DFT results

MgTiCo₂ in No. 123
functional: DFT-r2SCAN
real part of the dielectric function at 633 nm: 2.9
ε″(633 nm): 25

MgHfZr₂ in No. 166
functional: DFT-r2SCAN
real part of the dielectric function at 633 nm: 0.73
ε″(633 nm): 25

Ca4Mg3Cu in P4/mmm
functional: DFT-r2SCAN
real part of the dielectric function at 633 nm: -6.6
ε″(633 nm): 7.4

Ba₂GaSn₂ in No. 12
functional: DFT-r2SCAN
real part of the dielectric function at 633 nm: 10
ε″(633 nm): 19

CaAuInAl in No. 12
functional: DFT-r2SCAN
real part of the dielectric function at 633 nm: 0.22
ε″(633 nm): 23

ScNi₄In in No. 216
functional: DFT-r2SCAN
real part of the dielectric function at 633 nm: -5.0
ε″(633 nm): 14

YNiZnGe₂ in No. 119
functional: DFT-r2SCAN
real part of the dielectric function at 633 nm: -0.21
ε″(633 nm): 16

Zr₃Pd₄P₄ in No. 6
functional: DFT-r2SCAN
real part of the dielectric function at 633 nm: 10
ε″(633 nm): 22

Ba₂RuCuGa₆ in No. 166
functional: DFT-r2SCAN
real part of the dielectric function at 633 nm: 3.5
ε″(633 nm): 19

SrMg₅Ag₂ in No. 71
functional: DFT-r2SCAN
real part of the dielectric function at 633 nm: -16
ε″(633 nm): 11

Ca₃ZnGa₃ in No. 12
functional: DFT-r2SCAN
real part of the dielectric function at 633 nm: -5.3
ε″(633 nm): 18

Ni₆Si₂P in No. 189
functional: DFT-r2SCAN
real part of the dielectric function at 633 nm: -3.7
ε″(633 nm): 26